* Ca₂Au₂Bi [Cmmm]: r²SCAN+rVV10 mean Bader atomic volume of calcium 14.2 Å³, mean Bader atomic volume of gold 27.5 Å³, mean Bader atomic volume of bismuth 40.7 Å³
* Y₄RhCl₅ [C2/m]: r²SCAN+rVV10 mean Bader atomic volume of yttrium 16.4 Å³, mean Bader atomic volume of rhodium 35.1 Å³, mean Bader atomic volume of chlorine 32.8 Å³
* Sc₃MgPt₄ [P4/mmm]: r2SCAN meta-GGA mean Bader atomic volume of scandium 9.9 Å³, mean Bader atomic volume of magnesium 5.5 Å³, mean Bader atomic volume of platinum 25.6 Å³
* Y2(CN2)NCl [Cmmm]: r2SCAN meta-GGA mean Bader atomic volume of yttrium 13.9 Å³, mean Bader atomic volume of carbon 6.1 Å³, mean Bader atomic volume of nitrogen 15.9 Å³, mean Bader atomic volume of chlorine 28.1 Å³
* Sr₃Pd₄Sb₄ [Immm]: r²SCAN+rVV10 mean Bader atomic volume of strontium 19.7 Å³, mean Bader atomic volume of palladium 24.6 Å³, mean Bader atomic volume of antimony 29.9 Å³
* La₂Ni₄SnP₃ [P-4m2]: r2SCAN meta-GGA mean Bader atomic volume of lanthanum 19.8 Å³, mean Bader atomic volume of nickel 13.0 Å³, mean Bader atomic volume of tin 18.6 Å³, mean Bader atomic volume of phosphorus 18.3 Å³
* CaScMg [P4/nmm]: r2SCAN meta-GGA mean Bader atomic volume of calcium 24.2 Å³, mean Bader atomic volume of scandium 20.7 Å³, mean Bader atomic volume of magnesium 41.3 Å³
* ordered AuBr₀.₇₅Cl₀.₂₅ [Cmm2]: r²SCAN+rVV10 mean Bader atomic volume of gold 23.1 Å³, mean Bader atomic volume of bromine 31.0 Å³, mean Bader atomic volume of chlorine 26.2 Å³
* ErNi₉In₂ [P4/mbm]: r2SCAN meta-GGA mean Bader atomic volume of erbium 15.0 Å³, mean Bader atomic volume of nickel 12.5 Å³, mean Bader atomic volume of indium 16.1 Å³
* GdSn₂ [Cmcm]: r2SCAN meta-GGA mean Bader atomic volume of gadolinium 19.5 Å³, mean Bader atomic volume of tin 30.5 Å³
* Mg₃BeAl₈O₁₆ [P6₃mc]: r2SCAN meta-GGA mean Bader atomic volume of magnesium 4.9 Å³, mean Bader atomic volume of beryllium 1.4 Å³, mean Bader atomic volume of aluminum 3.2 Å³, mean Bader atomic volume of oxygen 13.4 Å³
* Rb3U4O12 [R-3m]: r²SCAN+U mean Bader atomic volume of rubidium 21.6 Å³, mean Bader atomic volume of uranium 15.3 Å³, mean Bader atomic volume of oxygen 15.3 Å³
* Mg4ZnSn [R-3m]: r2SCAN meta-GGA mean Bader atomic volume of magnesium 9.1 Å³, mean Bader atomic volume of zinc 50.2 Å³, mean Bader atomic volume of tin 57.6 Å³
* Tl2BeF4 [Pnma]: r2SCAN meta-GGA mean Bader atomic volume of thallium 27.1 Å³, mean Bader atomic volume of beryllium 1.3 Å³, mean Bader atomic volume of fluorine 14.7 Å³
* Tl4SrCl6 [R-3c]: r²SCAN+rVV10 mean Bader atomic volume of thallium 32.0 Å³, mean Bader atomic volume of strontium 17.5 Å³, mean Bader atomic volume of chlorine 31.8 Å³
* CeHg4Pb [P6/mmm]: r2SCAN meta-GGA mean Bader atomic volume of cerium 21.8 Å³, mean Bader atomic volume of mercury 26.1 Å³, mean Bader atomic volume of lead 28.1 Å³
* Pt3Cu [R-3m]: r2SCAN meta-GGA mean Bader atomic volume of platinum 15.7 Å³, mean Bader atomic volume of copper 10.7 Å³
* Ba₄PuNb₃O₁₂ [Im-3m]: r²SCAN+U mean Bader atomic volume of barium 22.6 Å³, mean Bader atomic volume of plutonium 16.1 Å³, mean Bader atomic volume of niobium 9.9 Å³, mean Bader atomic volume of oxygen 13.4 Å³
* TiPdSi [P2₁/m]: r2SCAN meta-GGA mean Bader atomic volume of titanium 10.4 Å³, mean Bader atomic volume of palladium 18.1 Å³, mean Bader atomic volume of silicon 15.6 Å³
* Ca3CrN4 [Pmn21]: r2SCAN meta-GGA mean Bader atomic volume of calcium 13.4 Å³, mean Bader atomic volume of chromium 8.0 Å³, mean Bader atomic volume of nitrogen 18.9 Å³
* NbAl [Cmmm]: r2SCAN meta-GGA mean Bader atomic volume of niobium 18.2 Å³, mean Bader atomic volume of aluminum 15.2 Å³
* BaLaAgSe₃ [Cmcm]: r²SCAN+rVV10 mean Bader atomic volume of silver 21.1 Å³, mean Bader atomic volume of barium 27.5 Å³, mean Bader atomic volume of lanthanum 21.5 Å³, mean Bader atomic volume of selenium 33.8 Å³
* Ti₅Bi₄ [I4/m]: r2SCAN meta-GGA mean Bader atomic volume of titanium 13.9 Å³, mean Bader atomic volume of bismuth 36.5 Å³
* Ba2Ag12Al5 [R-3m]: r2SCAN meta-GGA mean Bader atomic volume of barium 25.9 Å³, mean Bader atomic volume of silver 21.6 Å³, mean Bader atomic volume of aluminum 13.4 Å³
* Y₃Ni₈Cu [R3m]: r2SCAN meta-GGA mean Bader atomic volume of yttrium 13.9 Å³, mean Bader atomic volume of nickel 14.2 Å³, mean Bader atomic volume of copper 14.7 Å³
* K₂LiPdF₆ [I4/mmm]: r2SCAN meta-GGA mean Bader atomic volume of potassium 17.7 Å³, mean Bader atomic volume of lithium 3.0 Å³, mean Bader atomic volume of palladium 11.8 Å³, mean Bader atomic volume of fluorine 13.8 Å³
* MgSn(AsO4)2 [C2/m]: r2SCAN meta-GGA mean Bader atomic volume of magnesium 4.9 Å³, mean Bader atomic volume of tin 9.8 Å³, mean Bader atomic volume of arsenic 7.7 Å³, mean Bader atomic volume of oxygen 14.6 Å³
* Au₂PbBi [Amm2]: r2SCAN meta-GGA mean Bader atomic volume of gold 23.8 Å³, mean Bader atomic volume of lead 24.0 Å³, mean Bader atomic volume of bismuth 25.7 Å³
* Sc₄Ru₃Si [P4/mmm]: r2SCAN meta-GGA mean Bader atomic volume of scandium 10.2 Å³, mean Bader atomic volume of ruthenium 23.2 Å³, mean Bader atomic volume of silicon 22.4 Å³
* PdSi₂ [Cmce]: r2SCAN meta-GGA mean Bader atomic volume of palladium 17.5 Å³, mean Bader atomic volume of silicon 14.4 Å³
* AgGaOS [P2₁/c]: r2SCAN meta-GGA mean Bader atomic volume of silver 19.4 Å³, mean Bader atomic volume of gallium 10.6 Å³, mean Bader atomic volume of oxygen 16.6 Å³, mean Bader atomic volume of sulfur 26.7 Å³
* Sc₆GeS₃ [P2₁/m]: r2SCAN meta-GGA mean Bader atomic volume of scandium 14.8 Å³, mean Bader atomic volume of germanium 30.9 Å³, mean Bader atomic volume of sulfur 26.2 Å³